First-principles data

DFT (PBEsol) run on orthorhombic AuCuSn8 (C222, no. 21), [100], [001] shear strain component = +1.5% finished: ΔE vs. the undeformed cell = 0.628 meV atom⁻¹, shearing stress = 0.602 GPa
DFT (r2SCAN) run on Na2TaNbO6 (R3), -3% biaxial strain in the (0001) plane finished: average volume per atom = 11.5 A^3/atom
PET-OMat-S (machine-learned potential) run on tetragonal PtNiSi2 (P4mm, no. 99), under uniaxial strain of +1% in the [100] direction finished: ΔE vs. the undeformed cell = 0.161 meV atom⁻¹, uniaxial stress (tension positive) = 0.426 GPa
DFT (PBEsol) run on cubic TaZn2 (Fd-3m, no. 227), under uniaxial strain of -0.5% in the [111] direction finished: average volume per atom = 14.3 A^3/atom
MACE-MPA-0 (machine-learned potential) run on orthorhombic Y3TaO7 (C2221, no. 20), +1.5% (001) biaxial strain finished: ΔE vs. the undeformed cell = 4.095 meV atom⁻¹, avg. in-plane stress (+ = tension) = 3.154 GPa
PET-OMat-S (machine-learned potential) run on CdZnS2 (P3m1), +0.5% biaxial strain in the (0001) plane finished: ΔE vs. the undeformed cell = 0.383 meV atom⁻¹, avg. in-plane stress (+ = tension) = 0.526 GPa
DFT (PBEsol) run on BaZnOS (Cmcm), +3.6% biaxial strain in the (100) plane finished: largest S–ligand distance in the first coordination shell = 2.306 Å, out-of-plane strain ε_⊥ for the (100) orientation = -1.926 %
DFT (r2SCAN) run on orthorhombic hafnium silicate (Fmmm, no. 69), under uniaxial strain of -1.6% in the [010] direction finished: calculated bandgap energy = 4.82 eV; vs lab value: unstrained HfSiO4 (amorphous): band gap = 6.0 eV